DFT results

We ran r²SCAN+rVV10 on In2BN2Sb (P3m1) and found that its electronic DOS in a window of about ±0.4 eV centered on the Fermi energy is 0.119 states/eV per atom.